Calculated properties

| formula | theory | remark | result |
|---|---|---|---|
| cyclo[CCCH₂CH₂CCHCH₂CH]* + O* → cyclo[CCCH₂CH₂CCCH₂CH]* + OH* on Ru(0001) | harmonic transition-state theory on r2SCAN+rVV10//rev-vdW-DF2 | the same calculation in rev-vdW-DF2 missed its lab check on barriers | lg(kf/s⁻¹) at 200 °C, site-normalised, unit coverages -0.5; lg(kf/s⁻¹) at 300 °C, site-normalised, unit coverages 1.9; lg(kf/s⁻¹) at 400 °C, site-normalised, unit coverages 3.7; log10 kb (s⁻¹ per site, unit coverages) at 300 °C 4.3 |
| the reaction MoO2F2* → MoOF2* + O* on Mo(321) | harmonic transition-state theory on rev-vdW-DF2 | this method missed its lab check on barriers; it probably has a faster way to split | log10 of the forward rate constant in s⁻¹ at 200 °C 8.9; log10 of the forward rate constant in s⁻¹ at 300 °C 9.7; log10 of the forward rate constant in s⁻¹ at 400 °C 10.2; log10 kb (s⁻¹ per site, unit coverages) at 300 °C 6.8; base-10 logarithm of the reactive sticking coefficient at 300 °C 0.0 |